Ni$_{2}$CuSb (Fm$\bar{3}$m, cubic); DFT-r2SCAN; net magnetic moment μ 0.0 μB/atom
ZnBe$_{2}$S$_{3}$ (Fdd2, orthorhombic); DFT-r2SCAN; average volume per atom 16 A^3/atom
Pd$_{2}$Te (Pnma, orthorhombic); r²SCAN+rVV10; crystallographic density D$_{x}$ 10.06 g cm⁻³; energy relative to the most stable decomposition products 27 meV/atom; E$_{coh}$ 4.12 eV atom⁻¹; total DOS at the Fermi energy 0.48 per eV per atom
Zn$_{2}$Ga$_{2}$O$_{5}$ (P6$_{3}$/mmc, hexagonal); DFT-HSE06; calculated direct gap E$_{g}$^dir 3.04 eV
HgGa$_{4}$Sb$_{4}$Te (R3m, rhombohedral); DFT-HSE06; calculated direct gap E$_{g}$^dir 0.57 eV; calculated energy gap including spin-orbit interaction 0.30 eV
Ti$_{6}$Rh$_{7}$Al$_{16}$ (Fm$\bar{3}$m, cubic), V$_\text{Al}^{0}$ center, at the Al-rich extreme; DFT-r2SCAN; energy of formation 2.4 eV
magnesium hafnate (R3c, rhombohedral); DFT-r2SCAN; K$_{0}$ 172 GPa
Mg$_{3}$WO$_{6}$ (P2$_{1}$/c, monoclinic); DFT-r2SCAN; G 89 GPa; Young's modulus of elasticity 225 GPa
Pd$_{2}$Cu (Immm, orthorhombic); DFT-r2SCAN; K$_{0}$ 176 GPa
PdBe$_{2}$ (Fd$\bar{3}$m, cubic); DFT-r2SCAN; net magnetic moment μ 0.0 μB/atom
ZnTi$_{4}$N$_{3}$ (P6$_{3}$/mmc, hexagonal), (0001) face; DFT (LDA); surface formation energy 2.0 J m⁻²
YZrGe (P4/nmm, tetragonal); r²SCAN+rVV10; crystallographic density D$_{x}$ 6.09 g cm⁻³; energy relative to the most stable decomposition products 13 meV/atom; E$_{coh}$ 5.62 eV atom⁻¹; total DOS at the Fermi energy 0.68 per eV per atom
InRu$_{2}$O$_{6}$ (P$\bar{3}$m1, trigonal), (0001) face; DFT-r2SCAN; surface formation energy 0.8 J m⁻²
CdGaSbTe (R3m, rhombohedral); DFT-PBEsol; net magnetic moment μ 0.0 μB/atom
BaAu (Pnma, orthorhombic), (210) face; DFT-r2SCAN; work function φ 2.4 eV
La$_{8}$YSc$_{7}$O$_{24}$ (P$\bar{1}$, triclinic), (20$\bar{3}$) face; DFT-r2SCAN; surface formation energy 1.2 J m⁻²
Rb8Li8Mg7CoO16 (Cm); DFT-r2SCAN; K$_{0}$ 59 GPa
RhRuS$_{4}$ (P2$_{1}$/c, monoclinic); DFT-r2SCAN; crystallographic density D$_{x}$ 6.03 g cm⁻³; energy relative to the most stable decomposition products 53 meV/atom; E$_{coh}$ 4.51 eV atom⁻¹; total DOS at the Fermi energy 0.32 per eV per atom
niobium monoarsenide (I4$_{1}$md, tetragonal), (001) face; DFT-PBEsol; surface formation energy 2.2 J m⁻²
In$_{3}$Se$_{2}$S$_{2}$ (C2/m, monoclinic); DFT-r2SCAN; average volume per atom 25 A^3/atom
α-strontium carbodiimide; DFT-HSE06; net magnetic moment μ 0.0 μB/atom
Ca$_{2}$CrTaO$_{6}$ (P2$_{1}$/c, monoclinic); r²SCAN+U; average volume per atom 11 A^3/atom
Co2Al9 (P21/c); DFT-r2SCAN; G 83 GPa; Young's modulus of elasticity 200 GPa
Bi3SbTe6 (R3m); DFT-HSE06; calculated direct gap E$_{g}$^dir 0.74 eV